Calculated properties

C_Si at the (113) twin boundary in C54 TiSi₂, most stable site, one solute atom per 0.72 nm², with a the shortest axis and c the longest
functional: r2SCAN
nearest Si neighbour distance from the C solute: 1.95 Å
nearest Ti neighbour distance from the C solute: 2.40 Å
Bader partial charge of the C impurity atom: -2.53 e
volume of the Voronoi polyhedron around the C solute: 9.9 Å^3